{"formula": "amorphous HfO2 with 6.7 OH per nm²", "case": "(cyclopentadienyl)trimethoxohafnium adsorbed on a full inhibitor layer of aniline (bound by aniline + OH* → C6H6N* + H2O; 4.2 per nm²), less one molecule per cell,, 1.19 nm² cell", "xc": "transition-state theory on HSE06-D3(BJ)//r2SCAN+rVV10", "remark": "not checked against measurements; it binds more strongly between the inhibitors; one patch of a glass that a learned potential made; rates may be too high at low temperature; with estimated vibrations", "E_a(molecular desorption, 250 °C) in the Arrhenius rate law [eV]": 0.96, "log10 k_des (k_des in s⁻¹) for desorption of the intact molecule at 150 °C": 6.9, "log10 k_des (k_des in s⁻¹) for desorption of the intact molecule at 250 °C": 9.1, "log10 k_des (k_des in s⁻¹) for desorption of the intact molecule at 350 °C": 10.6}
{"formula": "bare TiN(100)", "case": "tris(cyclopentadienyl)lanthanum adsorbed on a full inhibitor layer of butanethiol (bound by BuSH → C4H9S* + ½ H2; 5.6 per nm²), less one molecule per cell,, 1.78 nm² cell", "xc": "transition-state theory on r2SCAN+rVV10", "remark": "not checked against measurements; the reference layer relaxed to a lower form; with estimated vibrations", "E_a(molecular desorption, 250 °C) in the Arrhenius rate law [eV]": 0.90, "log10 of the prefactor of molecular desorption in s⁻¹ at 250 °C": 18.0, "log10 k_des (k_des in s⁻¹) for desorption of the intact molecule at 150 °C": 7.2, "log10 k_des (k_des in s⁻¹) for desorption of the intact molecule at 250 °C": 9.3, "log10 k_des (k_des in s⁻¹) for desorption of the intact molecule at 350 °C": 10.7}
{"formula": "bare Ru(0001)", "case": "bis(cyclopentadienyl)cobalt adsorbed on a full inhibitor layer of bis(dimethylamino)dimethylsilane (bound by SiMe2(NMe2)2 → SiC6H17N2* + ½ H2; 1.9 per nm²), 1.57 nm² cell", "xc": "transition-state theory on optB88-vdW//r2SCAN+rVV10", "remark": "not checked against measurements; with estimated vibrations", "E_a(molecular desorption, 250 °C) in the Arrhenius rate law [eV]": 0.74, "log10 k_des (k_des in s⁻¹) for desorption of the intact molecule at 150 °C": 7.6, "log10 k_des (k_des in s⁻¹) for desorption of the intact molecule at 250 °C": 9.3, "log10 k_des (k_des in s⁻¹) for desorption of the intact molecule at 350 °C": 10.5}
{"formula": "bare W(110) surface", "case": "MoCl5 adsorbed on a full inhibitor layer of butylsilane (bound by SiH3(nBu) → SiC4H11* + ½ H2; 4.7 per nm²), less one molecule per cell,, in-plane cell area 1.48 nm²", "xc": "transition-state theory on r2SCAN+rVV10", "remark": "not checked against measurements; the adsorbed precursor is ionized, so this holds only at about one per cell; the reference layer relaxed to a lower form; with estimated vibrations", "E_a(molecular desorption, 400 °C) in the Arrhenius rate law [eV]": 1.85, "log10 of the prefactor of molecular desorption in s⁻¹ at 400 °C": 16.8, "log10 k_des (k_des in s⁻¹) for desorption of the intact molecule at 250 °C": -1.0, "log10 k_des (k_des in s⁻¹) for desorption of the intact molecule at 400 °C": 3.0, "log10 k_des (k_des in s⁻¹) for desorption of the intact molecule at 550 °C": 5.5}
{"formula": "α-cristobalite SiO2(101) with 4.9 single silanols per nm²", "case": "tricarbonyl(trimethylenemethane)ruthenium adsorbed on a full inhibitor layer of (dimethylamino)trimethylsilane (bound by SiMe3(NMe2) + H* → SiC3H9* + C2H7N; 2.5 per nm²), less one molecule per cell,, 1.63 nm² cell", "xc": "transition-state theory on optB88-vdW//r2SCAN+rVV10", "remark": "not checked against measurements; with estimated vibrations", "E_a(molecular desorption, 250 °C) in the Arrhenius rate law [eV]": 0.83, "log10 k_des (k_des in s⁻¹) for desorption of the intact molecule at 150 °C": 7.6, "log10 k_des (k_des in s⁻¹) for desorption of the intact molecule at 250 °C": 9.5, "log10 k_des (k_des in s⁻¹) for desorption of the intact molecule at 350 °C": 10.8}